Simulation summary

TASK gives near-interfacial O_i defect in an a-HfO2/a-InGa3Zn2O8 stack (in amorphous HfO2, 3.4 Å away from interface 2, relaxed coordination 2 × Hf + 1 × O in charge state +2 and 3 × Hf in charge state -2) (remark: one site in one model; includes a wider rearrangement of the stack; the defect moves or rebonds away from this site; not converged with the cell's size; its depth differs with its charge; the same calculation in HSE06 missed its lab check) an effective correlation energy U (charge 0) of 0.04 eV.
ωB97M-V/SMD//B3LYP-D4 gives the aqueous cleavage of the Si-N bond of Si(NH2)2F-NHSiH3 (a cluster model of silicon nitride) by H3PO4 with H3O⁺ (3 further explicit waters, etchant at 1 mol/L, its parts already together, associative path) (remark: this method missed its lab check) a Gibbs energy of the reactant complex relative to the separated reactants (25 °C) of -7.4 kJ/mol, a Gibbs energy of the first intermediate relative to the separated reactants (adduct, 25 °C) of -36.9 kJ/mol, a Gibbs energy of the second transition state relative to the separated reactants (3 H transfers, 25 °C) of -29.3 kJ/mol, a Gibbs energy of the second intermediate relative to the separated reactants (adduct, 25 °C) of -76.5 kJ/mol, a Gibbs energy of the third transition state relative to the separated reactants (Si-O forms, 25 °C) of -33.6 kJ/mol and a Gibbs energy of the third intermediate relative to the separated reactants (adduct, 25 °C) of -79.7 kJ/mol.
DD-r2SCAN predicts that Bi at the Ga position in β-gallium sesquioxide (Ga site, CN = 6 (O), d_avg = 2.00 Å, M = 1 μB (q = +1), 0 μB (q = 0)) has a mass-weighted displacement ΔQ between the charge states (+1/0) of 1.87 amu^½ Å and a largest displacement of an atom between the charge states (+1/0) of 0.13 Å.
ωB97M-V/SMD//B3LYP-D4 gives the wet-etch step in which aqueous OH⁻ and N(CH3)4⁺ together break the Ge-Si bond of the SiGe model Ge(SiH3)2(OH)-SiH3 (microsolvated by 3 additional H2O, c(preassociated etchant) = 1 mol/L, associative path) (remark: this method missed its lab check; ωB97M-V's barriers for Ge and SiGe are far above those from measured etch rates) a gas-phase electronic part of the Gibbs energy barrier at 25 °C of -9.0 kJ/mol, a continuum solvation part of the Gibbs energy barrier at 25 °C of 38.8 kJ/mol, a zero-point part of the Gibbs energy barrier at 25 °C of -2.8 kJ/mol, a thermal enthalpy part of the Gibbs energy barrier at 25 °C of -0.6 kJ/mol and an entropic (-TΔS) part of the Gibbs energy barrier at 25 °C of 57.7 kJ/mol.
CCSD(T)//ωB97X-D3(BJ) predicts that the gas-phase dissociative ionization e⁻ + W(OMe)3 → W(OMe)2 + OCH3⁺ (rearranged) + 2 e⁻ (remark: not checked against measurements; a ground state's spin is unsure) has a thermochemical threshold energy at 0 K of 10.78 eV.
DD-PBE0 on HSE06 geometries predicts that the Sr–H complex (Sr_La–H_i) in hexagonal lanthanum sesquioxide (charge -1, spin 1/2, about Cs symmetry, nucleus: H with 6 O at 2.46 to 2.53 Å, 5 La at 2.70 to 2.79 Å and 1 Sr at 2.71 Å, part of the defect and with the most spin) (remark: this charge is never the stable one) has an isotropic ¹H hyperfine coupling a of 1145 MHz, an axial ¹H hyperfine coupling b (A∥ = a + 2b) of 2.34 MHz and a net spin on the atom (in its Voronoi cell) of 0.649 electrons.
r2SCAN+rVV10 predicts that the band of the N-H stretch of hydrogen-bonded NH2 bonded to Si (the higher in wavenumber of 2 such; one mode per cell) at the reacting site before the step N-H* + N-Hf(NH2)3* → (N)2Hf(NH2)2* + NH3 (earlier: HfCl4 binds at N-H and loses Cl as HCl, then NH3 replaces the grafted group's Cl with NH2, releasing HCl (three times)) on β-Si3N4(0001) with NH2 and NH coverages of 6.0 and 6.0 nm⁻² (supercell cross-section 1.5 nm²) has a mean length of the stretching bonds of 1.023 Å, a Cartesian force constant between the bond's two atoms (along the bond) of 37.4 eV/Å² and a hydrogen-bond length from H to N of 2.16 Å.
r2SCAN molecular dynamics predicts that the recoil ejection of SiBr from the surface of hydrogen-terminated silicon (111) surface (one H per topmost atom) after replacing 7.8 hydrogen atoms per square nanometer with bromine (single 16.16 eV recoil event, entire SiBr fragment knocked perpendicularly away from the surface, initially held by 3 Si–Si bonds with its Si atom 2.23 Å lower than the highest atom, lateral cell area 1.15 nm², 0 K) has a rise of the SiBr (at 9.69 fs) of 0.52 Å, a rise of the SiBr (at 19.92 fs) of 1.03 Å, a rise of the SiBr (at 30.5 fs) of 1.53 Å, a rise of the SiBr (at 41.6 fs) of 2.01 Å, a rise of the SiBr (at 55.24 fs) of 2.56 Å and a rise of the SiBr (at 67.69 fs) of 3.04 Å.
rev-vdW-DF2//r2SCAN+rVV10 predicts that ClF3/Cu2O(111), clean surface (coverage 0.81 per nm², reacted: split into Cl (on Cu) and 3 × F (on Cu), 3 Cl-F bonds opened) (remark: not checked against measurements; its spin isn't that in which it was relaxed; the gap nearly closes, so it's sensitive to the cell and method; distant slab atoms move, so it may depend on the cell's size; the surface is metastable, as it has a lower form) has a reactive adsorption energy from the gas (negative if exothermic) of -7.07 eV.
r2SCAN-D4//ωB97X-D3(BJ) gives the protolysis reaction Co(CH2CHCH2)(CO)3(g) + HN(CH3)2(g) → Co(N(CH3)2)(CO)3(g) + CH3CHCH2(g) (remark: the same calculation in ωB97M-V missed its lab check on activation energies; the saddle lies below the separated products) an activation enthalpy at 298 K (from separated reactants, singlet path) of 76.2 kJ/mol.
r2SCAN molecular dynamics gives a recoiling O atom in InGaZnO4 (layered, Ga/Zn-ordered structure, axes b < a < c, bonded to 3 In and 1 Zn, 182-atom cell at 0 K, kicked along [-0.12 -1 0.98], 48° from pointing at a bonded neighbour, on a line that passes 0.6 Å from the Ga atom 4.5 Å ahead, one trajectory after a recoil of 15.7 eV) a final distance of the struck atom from its site of 3.5 Å.
LAK on r2SCAN geometries predicts that an O atom (bonded to 2 In and 1 Ga; 2.82 Å from the defect) at interstitial H (charge -1; as H on metal; nearest metals Ga at 1.8 Å, In at 2.1 Å, In at 2.4 Å, In at 3.3 Å and Ga at 3.5 Å) in non-crystalline In-Ga oxide of metal composition In:Ga = 1:2 (remark: such values missed their lab check; a learned potential made the glass; usually not the lowest form at this charge; includes a lasting rearrangement of the glass) has a quadrupole coupling C_Q of ¹⁷O of 5.63 MHz.